DFT results

crystal & symmetry & system & theory & result \\
\hline
wurtzite gallium mononitride & - & Sc on the Ga site neighboring O on the N site, charge +1, atom: Sc with 3 N at 2.04 to 2.06 Å and 1 O at 2.08 Å, part of the defect & r²SCAN & ground-state Bader charge of Sc 1.90 e \\
α-Al2O3 & R-3c & Cl on O's site next to Zn on Al's site, charge +1, spin 1/2, about C1 symmetry, nucleus: Zn with 3 O at 1.84 to 1.90 Å and 1 Cl at 2.41 Å, part of the defect, 2.77 Å from the atom with the most spin & PBEsol on HSE06 geometries & ⁶⁷Zn electric quadrupole coupling e²qQ/h 52.2 MHz; Voronoi spin population of the atom 0.009 electrons \\